- Li-substituted ZnTe (F-43m, Zn-site dopant fraction 6.25%, dopant concentration 1.1×10²¹ cm⁻³), periodic array of neutral dopants, at the undoped r2SCAN+rVV10 lattice, no spin-orbit coupling: DFT-r2SCAN (remark: not checked against measurements) hole–dopant scattering potential (rms matrix element × cell volume) for states 0.73 Å⁻¹ apart and 0.23 eV from the band edge 37 eV Å³
- surface step chd* → cyclo[CH2CHCHCHCHCH]* + H* on the Ru(0001) surface carrying 4.9 preadsorbed C2H5 per nm², 1.02 nm² cell, chd: 1,3-cyclohexadiene: harmonic transition-state theory on r2SCAN+rVV10//rev-vdW-DF2 (remark: the same calculation in rev-vdW-DF2 missed its lab check on clean surfaces' barriers; the layer has a lower arrangement that the search missed; the layer rearranges into a higher form than its reference, and a lower one may exist; the search may have missed a lower arrangement of the layer; may be too fast, as any rise to the separated fragments isn't counted) log10 kf(200 °C) in s⁻¹ 12.0, log10 kf(300 °C) in s⁻¹ 12.3, log10 kf(400 °C) in s⁻¹ 12.4